Simulation summary

Calculations on Au substituting for Cu in Ca2Pt3CuGa4 (space group P-4m2) (1 in 4) with HISS yield a density of states within about 0.4 eV of the Fermi level of 0.349 states/eV per atom.
Calculations on orthorhombic Ag2 Al2 Cu1 (space group Imm2, no. 44) with r²SCAN+SOC yield a density of states within about 0.2 eV of the Fermi level of 0.285 states/eV per atom.
With r²SCAN, we obtain for orthorhombic Ag1 Cu1 Li2 O4 (space group Pmm2, no. 25) a density of states within about 0.4 eV of the Fermi level of 0.383 states/eV per atom.
Calculations on hexagonal Hf1 Pd1 Si1 (space group P-62m, no. 189) with HSE yield a density of states within about 0.2 eV of the Fermi level of 0.277 states/eV per atom.